amorphous InGaZnO4, O atom (bonded to 1 In, 1 Ga and 2 Zn; 2.70 Å from the defect) at an O vacancy (charge +2; the missing O was bonded to 2 In, 1 Ga and 1 Zn; nearest metals Ga at 2.2 Å, Zn at 2.4 Å, In at 2.4 Å, In at 3.0 Å and Zn at 3.4 Å) by r2SCAN (remark: such values missed their lab check; a learned potential made the glass; the sign means little, as η is near 1) -> C_Q(¹⁷O) -3.13 MHz, quadrupolar asymmetry parameter η_Q 0.96
amorphous In-Ga-Zn-O (In:Ga:Zn = 4:1:1), O atom (bonded to 3 In and 1 Zn; 2.68 Å from the defect) at interstitial H (charge -1; as a hydroxyl; nearest metals In at 2.3 Å, Zn at 2.4 Å, In at 2.6 Å, In at 2.7 Å and In at 3.4 Å) by r2SCAN (remark: such values missed their lab check; a learned potential made the glass; it may ionize in a larger cell; metals trap two of the electrons, and in HSE06 such forms are almost never as stable as charge +1; includes a lasting rearrangement of the glass) -> C_Q(¹⁷O) 2.43 MHz, quadrupolar asymmetry parameter η_Q 0.70
non-crystalline In-Zn oxide of metal composition In:Zn = 1:1, O atom (bonded to 1 In and 3 Zn; 3.19 Å from the defect) at an O vacancy holding one H (charge +1; as H on metal; the missing O was bonded to 1 In and 3 Zn; nearest metals Zn at 1.9 Å, Zn at 2.0 Å, Zn at 2.1 Å, Zn at 2.7 Å and In at 3.0 Å) by r2SCAN (remark: such values missed their lab check; a learned potential made the glass; includes a lasting rearrangement of the glass) -> C_Q(¹⁷O) -1.69 MHz, quadrupolar asymmetry parameter η_Q 0.29
amorphous In-Ga oxide (In:Ga = 1:5), O atom (bonded to 3 Ga; 3.20 Å from the defect) at interstitial H (charge -1; as a hydroxyl; nearest metals Ga at 2.4 Å, Ga at 2.7 Å, In at 2.7 Å, Ga at 2.9 Å and Ga at 3.6 Å) by LAK on r2SCAN geometries (remark: such values missed their lab check; a learned potential made the glass; metals trap two of the electrons, and in HSE06 such forms are almost never as stable as charge +1; includes a lasting rearrangement of the glass) -> C_Q(¹⁷O) 4.83 MHz
amorphous In-Ga-Zn-O (In:Ga:Zn = 1:3:2), O atom (bonded to 2 Ga and 1 Zn; 3.84 Å from the defect) at an O vacancy holding one H (charge -1; as H on metal; the missing O was bonded to 3 Ga; nearest metals Ga at 1.4 Å, In at 2.1 Å, Zn at 2.4 Å, Ga at 3.3 Å and Ga at 3.4 Å) by HSE06 on r2SCAN geometries (remark: such values missed their lab check; a learned potential made the glass; metals trap two of the electrons, and in HSE06 such forms are almost never as stable as charge +1) -> C_Q(¹⁷O) 6.20 MHz
amorphous In2O3, O atom (bonded to 3 In; to 4 In without the defect; 3.60 Å from the defect) at interstitial H (charge -1; as H on metal; nearest metals In at 1.8 Å, In at 2.2 Å, In at 2.8 Å, In at 3.4 Å and In at 3.5 Å) by r2SCAN (remark: such values missed their lab check; a learned potential made the glass; usually not the lowest form at this charge; the sign means little, as η is near 1) -> C_Q(¹⁷O) 3.58 MHz, quadrupolar asymmetry parameter η_Q 0.93
amorphous In-Ga oxide (In:Ga = 1:1), O atom (bonded to 3 In and 1 Ga; 2.85 Å from the defect) at interstitial H (charge -1; as H on metal; nearest metals Ga at 1.7 Å, In at 2.0 Å, Ga at 3.3 Å, In at 3.3 Å and In at 3.4 Å) by LAK on r2SCAN geometries (remark: such values missed their lab check; a learned potential made the glass; usually not the lowest form at this charge) -> C_Q(¹⁷O) 2.20 MHz
amorphous In-Ga-Zn oxide (In:Ga:Zn = 2:2:1), O atom (bonded to 2 In, 1 Ga and 1 Zn; 3.03 Å from the defect) at interstitial H (charge +1; as a hydroxyl; nearest metals Ga at 2.3 Å, Ga at 2.5 Å, Ga at 2.6 Å, In at 2.7 Å and In at 3.5 Å) by r2SCAN (remark: such values missed their lab check; a learned potential made the glass; includes a lasting rearrangement of the glass) -> C_Q(¹⁷O) -3.28 MHz, quadrupolar asymmetry parameter η_Q 0.74
amorphous In-Ga-Zn-O (In:Ga:Zn = 2:1:1), O atom (bonded to 3 In; 3.68 Å from the defect) at an O vacancy holding two H (charge +2; as one H on metal and a hydroxyl; the missing O was bonded to 3 In and 1 Zn; nearest metals Zn at 1.8 Å, In at 2.1 Å, In at 2.4 Å, In at 2.4 Å and Ga at 3.8 Å) by LAK on r2SCAN geometries (remark: such values missed their lab check; a learned potential made the glass) -> C_Q(¹⁷O) 3.02 MHz
amorphous In-Ga-Zn-O (In:Ga:Zn = 1:1:4), O atom (bonded to 1 In and 3 Zn; 3.00 Å from the defect) at an O vacancy holding two H (charge 0; as two H on metals; the missing O was bonded to 1 Ga and 2 Zn; nearest metals Zn at 1.8 Å, Zn at 1.9 Å, Ga at 2.4 Å, Zn at 3.3 Å and Ga at 3.3 Å) by LAK on r2SCAN geometries (remark: such values missed their lab check; a learned potential made the glass) -> C_Q(¹⁷O) 1.52 MHz
amorphous In-Ga-Zn-O (In:Ga:Zn = 5:1:6), O atom (bonded to 1 In and 3 Zn; 3.38 Å from the defect) at an O vacancy (charge 0; the missing O was bonded to 2 In, 1 Ga and 1 Zn; nearest metals Ga at 1.6 Å, In at 1.8 Å, Zn at 2.3 Å, In at 2.7 Å and In at 3.5 Å) by HSE06 on r2SCAN geometries (remark: such values missed their lab check; a learned potential made the glass; the sign means little, as η is near 1) -> C_Q(¹⁷O) -1.25 MHz
amorphous In-Ga-Zn-O (In:Ga:Zn = 10:1:1), O atom (bonded to 4 In at 2.10 to 2.32 Å), quenched structure 2, no defects by r2SCAN with semicore states (remark: such values missed their lab check; a learned potential made the glass) -> C_Q(¹⁷O) -1.00 MHz
non-crystalline In-Ga oxide of metal composition In:Ga = 1:2, O atom (bonded to 2 In and 1 Ga; 3.73 Å from the defect) at interstitial H (charge +1; as a hydroxyl; nearest metals Ga at 2.5 Å, In at 2.6 Å, In at 2.6 Å, In at 2.9 Å and In at 2.9 Å) by r2SCAN (remark: such values missed their lab check; a learned potential made the glass; includes a lasting rearrangement of the glass) -> C_Q(¹⁷O) 4.81 MHz, quadrupolar asymmetry parameter η_Q 0.29
amorphous In-Ga oxide (In:Ga = 2:1), O atom (bonded to 3 In and 1 Ga at 1.82 to 2.38 Å), defect-free, quenched sample 2 by r2SCAN with semicore states (remark: such values missed their lab check; a learned potential made the glass; the sign means little, as η is near 1) -> C_Q(¹⁷O) 2.88 MHz
amorphous In-Ga-Zn-O (In:Ga:Zn = 1:2:1), O atom (bonded to 2 In and 1 Ga; 3.45 Å from the defect) at an O vacancy (charge +2; the missing O was bonded to 3 In; nearest metals In at 2.3 Å, In at 2.5 Å, In at 2.7 Å, Ga at 3.3 Å and Ga at 3.9 Å) by LAK on r2SCAN geometries (remark: such values missed their lab check; a learned potential made the glass) -> C_Q(¹⁷O) 5.19 MHz
non-crystalline Ga-Zn oxide of metal composition Ga:Zn = 5:1, O atom (bonded to 3 Ga; 2.63 Å from the defect) at interstitial H (charge -1; as H on metal; nearest metals Ga at 1.5 Å, Ga at 1.8 Å, Ga at 3.0 Å, Ga at 3.1 Å and Ga at 3.2 Å) by LAK on r2SCAN geometries (remark: such values missed their lab check; a learned potential made the glass; usually not the lowest form at this charge) -> C_Q(¹⁷O) 4.56 MHz
amorphous In-Ga-Zn-O (In:Ga:Zn = 3:1:1), O atom (bonded to 3 In and 1 Ga; 2.88 Å from the defect) at interstitial H (charge -1; as H on metal; nearest metals In at 1.8 Å, Ga at 1.8 Å, In at 3.1 Å, Ga at 3.1 Å and In at 3.4 Å) by HSE06 on r2SCAN geometries (remark: such values missed their lab check; a learned potential made the glass; usually not the lowest form at this charge) -> C_Q(¹⁷O) -2.21 MHz
amorphous In-Ga-Zn-O (In:Ga:Zn = 2:1:2), O atom (bonded to 1 Ga and 2 Zn at 1.80 to 2.01 Å), quenched structure 3, no defects by r2SCAN with semicore states (remark: such values missed their lab check; a learned potential made the glass; the sign means little, as η is near 1) -> C_Q(¹⁷O) 3.22 MHz
amorphous In-Ga-Zn-O (In:Ga:Zn = 2:3:1), O atom (bonded to 1 In, 1 Ga and 2 Zn; 3.06 Å from the defect) at an O vacancy (charge 0; the missing O was bonded to 1 In and 3 Ga; nearest metals In at 1.8 Å, Ga at 2.0 Å, Ga at 2.3 Å, Ga at 2.3 Å and Zn at 3.5 Å) by LAK on r2SCAN geometries (remark: such values missed their lab check; a learned potential made the glass) -> C_Q(¹⁷O) -2.87 MHz
amorphous In-Zn oxide (In:Zn = 1:5), O atom (bonded to 2 In and 2 Zn at 1.98 to 2.19 Å), defect-free, quenched sample 2 by LAK on r2SCAN geometries (remark: such values missed their lab check; a learned potential made the glass) -> C_Q(¹⁷O) -2.20 MHz
non-crystalline In-Zn oxide of metal composition In:Zn = 5:1, O atom (bonded to 3 In and 1 Zn; 3.80 Å from the defect) at interstitial H (charge +1; as a hydroxyl; nearest metals In at 2.6 Å, In at 2.7 Å, In at 2.9 Å, In at 3.0 Å and In at 3.2 Å) by r2SCAN (remark: such values missed their lab check; a learned potential made the glass) -> C_Q(¹⁷O) -2.07 MHz, quadrupolar asymmetry parameter η_Q 0.37
amorphous In-Ga-Zn oxide (In:Ga:Zn = 3:2:1), O atom (bonded to 1 In, 1 Ga and 1 Zn at 1.86 to 2.16 Å), defect-free, quenched sample 1 by r2SCAN (remark: such values missed their lab check; a learned potential made the glass; the sign means little, as η is near 1) -> C_Q(¹⁷O) 3.44 MHz, quadrupolar asymmetry parameter η_Q 0.90
amorphous In-Ga-Zn-O (In:Ga:Zn = 3:1:2), O atom (bonded to 1 In, 1 Ga and 2 Zn; 3.65 Å from the defect) at interstitial H (charge +1; as a hydroxyl; nearest metals In at 2.6 Å, In at 2.7 Å, In at 2.7 Å, Zn at 2.9 Å and Ga at 3.0 Å) by LAK on r2SCAN geometries (remark: such values missed their lab check; a learned potential made the glass; the structure isn't a minimum in HSE06) -> C_Q(¹⁷O) 3.38 MHz
non-crystalline Ga-Zn oxide of metal composition Ga:Zn = 1:5, O atom (bonded to 4 Zn; 3.97 Å from the defect) at interstitial H (charge -1; as a hydroxyl; nearest metals Zn at 2.4 Å, Zn at 2.4 Å, Zn at 2.6 Å, Zn at 2.6 Å and Zn at 3.3 Å) by HSE06 on r2SCAN geometries (remark: such values missed their lab check; a learned potential made the glass; it may ionize in a larger cell; metals trap two of the electrons, and in HSE06 such forms are almost never as stable as charge +1; includes a lasting rearrangement of the glass; the sign means little, as η is near 1) -> C_Q(¹⁷O) 2.27 MHz
amorphous In-Zn oxide (In:Zn = 1:2), O atom (bonded to 1 In and 3 Zn; 3.41 Å from the defect) at interstitial H (charge +1; as a hydroxyl; nearest metals Zn at 2.3 Å, In at 2.6 Å, In at 2.8 Å, In at 2.9 Å and Zn at 3.2 Å) by r2SCAN (remark: such values missed their lab check; a learned potential made the glass) -> C_Q(¹⁷O) -4.35 MHz, quadrupolar asymmetry parameter η_Q 0.63
amorphous In-Zn oxide (In:Zn = 1:3), O atom (bonded to 1 In and 3 Zn; 3.85 Å from the defect) at an O vacancy (charge +2; the missing O was bonded to 2 In and 1 Zn; nearest metals In at 2.3 Å, Zn at 2.3 Å, In at 2.7 Å, Zn at 2.8 Å and Zn at 2.9 Å) by HSE06 on r2SCAN geometries (remark: such values missed their lab check; a learned potential made the glass) -> C_Q(¹⁷O) 3.29 MHz